orthorhombic copper germanium selenide, biaxially strained by -0.5% in the (001) plane | r2SCAN | density of states N(E) averaged over approximately E<sub>F</sub> ± 0.2 eV: 0.124 states/eV per atom
tetragonal FeCo<sub>4</sub>Ni<sub>3</sub> intermetallic [P-4m2] | PET-OMat-S (machine-learned potential) | lowest optical-branch frequency at the BZ center (negative for an imaginary mode): 157.1 cm^-1
Cs2FI [R-3m], at 1.5 GPa | PBE | lattice constant a: 4.633 Å | unit cell dimension c: 24.54 Å | density: 4.497 g/cm^3 | mean distance to the closest neighbouring atom: 3.238 Å | min. Cs–1NN distance: 3.085 Å | distance from Cs to its farthest first-shell neighbor: 3.085 Å
hexagonal Be2 Cl1 In1 N2 [P-6m2], cell parameters taken from Be<sub>2</sub>YN<sub>2</sub>Cl | PBE | electron effective mass m*: 0.24 m_e
zinc-blende lead(II) selenide | PBEsol+D3(BJ) (remark: without LO-TO splitting) | top zone-centre optical mode: 123 cm^-1 [experimental value: PbSe (Fm-3m): zone-centre TO phonon = 44 cm⁻¹ (300 K)]
monoclinic vanadium chromium selenide VCrSe<sub>2</sub> [C2/m] | PBE | lattice constant a: 6.237 Å | unit-cell edge length b: 3.866 Å | unit cell dimension c: 6.005 Å | density: 5.987 g/cm^3 | mean distance to the closest neighbouring atom: 2.576 Å | lattice angle β of the conventional cell: 91.77 °
tetragonal copper cadmium oxide Cu<sub>2</sub>CdO<sub>4</sub> [I4<sub>1</sub>/amd] | SevenNet-0 (machine-learned potential) | E<sub>f</sub>: -0.7 eV atom⁻¹
monoclinic S7 Se1 Sn4 [Cm], +3% biaxial strain in (100), no Poisson relaxation | SevenNet-l3i5+D3(BJ) (machine-learned potential) | energy difference ΔE with respect to the unstrained lattice: 17.51 meV atom⁻¹ | half-trace of the in-plane stress tensor (compression negative): 3.688 GPa